DFT-PBEsol run on YPdSi₂ (R3̄m), lattice parameters set to YPdGe₂ values finished: near-Fermi-level density of states (DOS, window half-width ≈ 0.2 eV) = 0.375 states/eV per atom, average Fermi velocity = 6.169 10⁵ m/s, intraband plasma frequency ω_p (isotropic average) = 4.670 eV, ab-plane unscreened plasma frequency = 4.745 eV, ħω_p,c = 4.516 eV, directionally averaged resistivity–mean free path product = 14.98 10⁻¹⁶ Ω m²
r2SCAN+rVV10 run on LiIrAs₂O₆ (R3) (remark: doubtful) finished: m_h* (harmonic average over directions) = 2.719 m₀
DFT-r2SCAN run on PbZnSSe (P63mc) finished: volume = 28.3 Å3/atom
DFT-PBEsol run on cadmium cyanamide (I4̄2d) finished: ΔH_f = 0.09 eV atom⁻¹
DFT (LDA) run on TaMnIrAl (F4̄3m) finished: G_Hill = 131.5 GPa, VRH Young's modulus = 339.0 GPa, elastic constant C11 = 442.4 GPa, elastic constant C12 = 181.3 GPa, elastic constant C44 = 132.1 GPa, Poisson's ratio (Voigt–Reuss–Hill average) = 0.289
HSEsol run on AlBN₂ (Pm), biaxial ε_∥ = -0.75%, (100) plane finished: computed band gap = 2.57 eV
DFT-HSE06 run on CaMnF₆ (R3̄) finished: total magnetic moment per atom = 0.38 μ_B/atom
DFT-r2SCAN run on Nb3N (R-3c) finished: ΔH_f = -0.72 eV atom⁻¹